Simulation summary

r²SCAN+rVV10 gives V2MgO5 (#63) a density of 3.43 g/cm³, an energy above competing phases of 54 meV/atom and a cohesive energy of 6.00 eV/atom. r²SCAN+rVV10 predicts that In3Se2S2 (C2/m) has a density of 5.71 g/cm³, an energy above competing phases of 33 meV/atom, a cohesive energy of 3.45 eV/atom and a states at Fermi level of 0.17 per eV per atom. DFT (r2SCAN) predicts that zinc-blende aluminum monophosphide has a density of 2.34 g/cm³, an energy above competing phases of -589 meV/atom and a cohesive energy of 4.24 eV/atom. In the lab, it shows a density of 2.4 g/cm³ (cubic, 300 K) and a cohesive energy of 198 kcal/mol, or 4.293 eV per atom. DFT (r2SCAN) gives L21 InNi2Sc a density of 7.62 g/cm³, an energy above competing phases of 4 meV/atom and a states at Fermi level of 0.58 per eV per atom. DFT (r2SCAN) gives Lu5Ge3 (#193) a density of 9.97 g/cm³, an energy above competing phases of -65 meV/atom, a cohesive energy of 5.03 eV/atom and a states at Fermi level of 0.43 per eV per atom. DFT (r2SCAN) predicts that GaY3O (#63) has a density of 5.55 g/cm³, an energy above competing phases of 36 meV/atom, a cohesive energy of 5.19 eV/atom and a states at Fermi level of 0.51 per eV per atom. DFT (r2SCAN) gives BeAg2SiTe4 (#82) a density of 5.64 g/cm³, an energy above competing phases of -1 meV/atom and a cohesive energy of 3.11 eV/atom. DFT (r2SCAN) gives Pt2Ni3B2 (#15) a density of 13.07 g/cm³, an energy above competing phases of 54 meV/atom, a cohesive energy of 5.58 eV/atom and a states at Fermi level of 0.38 per eV per atom. r²SCAN+rVV10 gives NbSe2Br2 (#2) a density of 5.23 g/cm³, an energy above competing phases of -17 meV/atom and a cohesive energy of 3.93 eV/atom. DFT (r2SCAN) gives SrMn4O8 (C2/m) a density of 4.05 g/cm³, an energy above competing phases of 31 meV/atom and a cohesive energy of 5.12 eV/atom. DFT (r2SCAN) gives LaZnTl (P63/mmc) a density of 8.62 g/cm³, an energy above competing phases of 45 meV/atom, a cohesive energy of 2.95 eV/atom and a states at Fermi level of 0.42 per eV per atom. DFT (r2SCAN) gives Ag2Zr (#139) a density of 8.99 g/cm³, an energy above competing phases of 35 meV/atom, a cohesive energy of 3.85 eV/atom and a states at Fermi level of 0.29 per eV per atom. DFT (r2SCAN) gives Hf4BN3 (R-3m) a density of 13.05 g/cm³, an energy above competing phases of 74 meV/atom, a cohesive energy of 7.34 eV/atom and a states at Fermi level of 0.22 per eV per atom. DFT (r2SCAN) gives wurtsalt ZrZnN2 (#156) a density of 6.24 g/cm³, an energy above competing phases of -57 meV/atom and a cohesive energy of 5.31 eV/atom. r²SCAN+U predicts that rutile manganese(IV) oxide has a density of 5.21 g/cm³ and an energy above competing phases of -71 meV/atom. In experiments on it, the density is 5.026 g/cm³ (rutile). DFT (r2SCAN) gives PbBiO2I (lead bismuth oxyiodide) (#107) a density of 8.42 g/cm³, an energy above competing phases of 17 meV/atom and a cohesive energy of 3.62 eV/atom.